Q: What does a photodiode's simulation (drift-diffusion, with HSE06's gap and AMSET on r2SCAN's bands) give for Sc3MoN4 (space group I-43m) (wavelength: 670, thickness: 2500, diameter: 30, bias: 5, gap: HSE06, bands: semilocal)?
A: The QE at 670 nm is 100 %.